Simulation summary

PBEsol gives a neutral Mg-on-Ba antisite (Mg$_\text{Ba}$) in BaMg$_{2}$Ag$_{4}$Zn (#166) (32 atoms per supercell) an electronic DOS in a window of about ±0.4 eV centered on the Fermi energy of 0.402 states/eV per atom.